Task: estimate the DFT (r2SCAN) result for an H atom (neighbours Zn at 1.63 Å (which has 4 O), In at 1.84 Å (4 O); nearest O at 2.54 and 2.59 Å) at an O vacancy with one H 2.6 Å away (charge -1; as H on metal; the missing O was bonded to 2 In and 1 Zn; the metals nearest to the vacant site are Zn at 1.7 Å, In at 1.7 Å, In at 1.9 Å, In at 3.2 Å and Zn at 3.7 Å) in indium zinc oxide (amorphous, 1 In per 2 Zn) (remark: such values missed their lab check, which had only other elements; a learned potential made the glass; metals trap two of the electrons, and in HSE06 such forms are almost never as stable as charge +1).
Answer: ²H NMR quadrupolar coupling parameter C_Q 0.058 MHz and asymmetry parameter η of the electric field gradient tensor 0.51